Simulation summary

Compound  Symmetry  Case  Functional  Remark  Result
the reaction Al(C2H5)2I* → Al(C2H5)I* + C2H5* on Al-terminated Al3Ta(110)  -  -  rev-vdW-DF2  this method missed its lab check; no saddle was found on the path; the top lies below the separated reactants or products  energy of the proposed path's top above the adsorbed reactant 0.03 eV; energy of the proposed path's top relative to the gas-phase reactant -1.76 eV
perovskite BaTiO3 with 4 Zr for Ti in 8 formula units  -  one quasi-random cell, stress-free  DFT (LDA)  not checked against measurements  energy relative to 0.5 perovskite BaTiO3 + 0.5 perovskite BaZrO3 51.1 meV per formula unit
(C5H5)Al(N(CH3)2)(a) → Al(N(CH3)2)(a) + C5H5(a) over Al/Sc-terminated Al3Sc(111)  -  -  RPBE//rev-vdW-DF2  this method puts whole depositions too far uphill  reaction energy (each species adsorbed separately) -0.63 eV
AlMe2Cl adsorbed on β-Si3N4(0001) with 6.0 Si-H and 6.0 NH per nm²  -  coverage 0.67 × 10¹⁴ cm⁻², molecular state  CCSD(T)-corrected RPA+rSE//r2SCAN+rVV10  not checked against measurements; counts from the monomer, though the vapour can be largely dimers  adsorption energy (negative if bound) -1.08 eV
bare hexagonal La2O3(0001)  -  N atom (in C2H6N; bonded to 2 C, and to 2 La of the surface) of the adsorbed product of the step Hf(NMe2)4 → Hf(NMe2)3* + NMe2*, coverage 0.83 per nm²  r2SCAN on r2SCAN+rVV10 geometries  the product may have lower forms  Bader charge of N (ground state) -1.27 e
thermal ALD of Ir on Ir(111) from IrCl3, then CH3CH2I, then H2  -  doses: 10 Pa for 2 s then 100 Pa for 10 s then 100 Pa for 10 s, with 5 s purges  a mean-field microkinetic model on optB88-vdW//rev-vdW-DF2 (worse than guessing on published processes)  this model missed its lab check; self-limited growth  net Ir growth per cycle (100 °C) 0.83 atoms/nm²; net Ir growth per cycle (200 °C) 3.6 atoms/nm²
the gas-phase dissociative electron attachment e⁻ + AuCl(PH3) → Au(PH3)⁻ + Cl  -  -  ωB97M-V//ωB97X-D3(BJ)  not checked against measurements  thermochemical threshold energy at 0 K 3.15 eV
gas-phase dissociative ionization e⁻ + BMe2(StBu) → BMe2 + StBu⁺ (rearranged) + 2 e⁻  -  -  B2GP-PLYP-D3(BJ)//ωB97X-D3(BJ)  not checked against measurements  thermochemical threshold energy at 0 K 10.80 eV
H-transfer step from adsorbed N(CH3)3 to the Ru(0001) surface, N(CH3)3* → CH3N(CH2)CH3* + H*  -  -  optB88-vdW//rev-vdW-DF2  the same calculation in rev-vdW-DF2 missed its lab check  activation barrier from the adsorbed reactant 0.75 eV; energy of the transition state relative to the gas-phase reactant -0.61 eV
Ne + V system (two neutral atoms in free space)  -  Φ = V/V_C, with V_C the bare-nucleus Coulomb repulsion, lowest electronic state found  scalar-relativistic r2SCAN  not checked against measurements; r2SCAN's free V atom has a configuration that isn't the lowest in CCSD(T)  screening function (1.3 Å apart) 0.00488; screening function (1.4 Å apart) 0.00327; screening function (1.5 Å apart) 0.00216; screening function (1.6 Å apart) 0.00141; screening function (1.8 Å apart) 0.000598; screening function (2 Å apart) 0.000260
the gas-phase dissociation Hf(OMe)4(NHMe2)⁺ (in loosely held pieces) → Hf(OMe)4⁺ + HNMe2  -  -  ωB97M-V//ωB97X-D3(BJ)  not checked against measurements; DFT may falsely share the charge between the ion's pieces  dissociation energy at 0 K 2.06 eV
amorphous In-Ga-Zn oxide (In:Ga:Zn = 1:3:6)  -  O atom (neighbours Ga at 1.82 Å (which has 4 O), Zn at 2.00 Å (5 O), In at 2.19 Å (5 O); 2.64 Å from the defect) at an O vacancy (charge +1; the missing O was bonded to 1 Ga and 2 Zn; nearest metals Zn at 1.7 Å, Ga at 1.7 Å, Zn at 2.3 Å, Zn at 2.6 Å and Ga at 3.3 Å)  LAK on r2SCAN geometries  not checked against measurements; a learned potential made the glass; this form is never the stable one in HSE06  isotropic ¹⁷O hyperfine coupling -32.6 MHz; principal ¹⁷O hyperfine value (smallest in size) -23.2 MHz; principal ¹⁷O hyperfine value (middle in size) -23.2 MHz; principal ¹⁷O hyperfine value (largest in size) -51.5 MHz
gas-phase reaction La(OtBu)3 → La(OtBu)2 + OtBu  -  -  PBE0-D3(BJ)  -  La-O distance to the leaving ligand in the reactant 2.140 Å; total Wiberg-Mayer bond order to the leaving ligand 1.01; relaxed force constant of the bond that breaks 230 N/m; Bader charge on the leaving ligand in the reactant -0.71 e; electronic dissociation energy to unrelaxed fragments 456 kJ/mol
a-Al2O3 with an OH site density of 7.2 sites/nm²  -  reaction O-H* + MoOCl4 → O-MoOCl3* + HCl at a full inhibitor layer of ethanol (bound by EtOH + OH* → C2H5O* + H2O; 5.4 per nm²), less one molecule per cell,, 1.11 nm² surface unit cell  r2SCAN+rVV10  not checked against measurements; one patch of a glass that a learned potential made; the slab has a lower form  reaction energy (from the separated reactants to the adsorbed products) 0.31 eV; reaction energy (from the separated reactants to the separated products) -0.20 eV
hafnium orthosilicate (HfSiO4)  I41/amd  missing oxygen atom, charge +1, spin 1/2, about Cs symmetry, nucleus: Hf with 7 O at 2.02 to 2.26 Å, 3.74 Å from the atom with the most spin  DD-PBE0 on HSE06 geometries  this charge is never the stable one  net spin on the atom (in its Voronoi cell) 0.069 electrons
rutile MgF2  P42/mnm  Zn on Mg's site  DFT-HSE06  this charge state isn't settled  distance from the Zn atom to its nearest neighbour, F (charge -2) 2.26 Å; displacement of the Zn atom from the lattice site (charge -2) 0.82 Å
a-HfO2 with an OH site density of 6.7 sites/nm²  -  reaction OH* + BuSH → SBu* + H2O (BuSH = butanethiol), 1.19 nm² surface unit cell  optB88-vdW//r2SCAN+rVV10  r2SCAN+rVV10 missed its lab check on barriers; a lower path may exist; one patch of a glass that a learned potential made  activation barrier (from the adsorbed state) 0.53 eV; transition-state energy (relative to the separated reactants) -0.64 eV
polar orthorhombic (Pca21) ZrO2 with Ga on 6.25% of the cation sites and compensating vacancies on 1.56% of the O sites  -  (001) film at -2% biaxial strain, one quasi-random Zr30Ga2O63 cell  DFT-PBEsol  not checked against measurements  mean static permittivity (at fixed strain) 28.0; static permittivity normal to the film (at fixed strain) 35.9; mean optical permittivity 5.45; static permittivity along the long axis a (at fixed strain) 21.5; static permittivity along b (at fixed strain) 26.6; static permittivity along the polar axis c (at fixed strain) 35.9
gaseous BMe2(StBu)  -  -  PBE0-D3(BJ)  -  dipole moment 1.55 D; HOMO energy -7.19 eV; calculated HOMO-LUMO gap 6.94 eV; zero-point energy 529.0 kJ/mol; standard entropy at 298 K 434 J/(mol K); harmonic wavenumber of the strongest infrared band 1106 cm-1
one Al atom on defect-free freestanding single-layer 1H-NbS2  -  adatom binding site, substrate supercell of 48 atoms  rev-vdW-DF2  -  work function (on the atom's side) 5.73 eV
bare (111) face of copper  -  reaction Zr(NMe2)4 → C8H23N4Zr* + H* (by C-H scission; Zr(NMe2)4 = tetrakis(dimethylamido)zirconium) at a full inhibitor layer of acetic acid (bound by AcOH → C2H3O2* + ½ H2; 6.7 per nm²), less one molecule per cell,, 1.48 nm² surface unit cell  rev-vdW-DF2//r2SCAN+rVV10  not checked against measurements; an unconfirmed saddle; the inhibitors move aside, over an unknown barrier  transition-state energy (relative to the separated reactants) -0.11 eV; activation barrier (from the adsorbed state) 0.50 eV; shift of the transition-state energy by the inhibitor (inhibited less uninhibited surface, each at its best site) 0.57 eV
dissociative electron attachment to gas-phase SO2F2 yielding O⁻ and SOF2  -  -  PBE0-D3(BJ)//ωB97X-D3(BJ)  not checked against measurements  thermochemical threshold energy at 0 K 2.81 eV
hydroxylated monoclinic ZrO2(-111), with 4.5 bridging OH per nm²  -  reaction Mo(CO)6 → Mo(CO)5* + CO, 1.33 nm² cell  r2SCAN+rVV10  -  length of the new Mo-O bond in the product 2.27 Å
Si(100)-(2×1), with one F on each dimer atom  -  surface F atom (bonded to Al of the adsorbate; 0.7 Å below the adsorbate-free surface's top heavy atom) beside reacted AlMe2Cl (split into CH3AlClF (with F from the slab, on F) and CH3 (on Si)), coverage 0.85 per nm²  HSE06 ΔSCF on r2SCAN+rVV10 geometries  its lab check passed, but had no case like this; other products may be lower  core-level F 1s binding energy (from the vacuum level of the adsorbate-free surface, calibrated to one measured line) 691.04 eV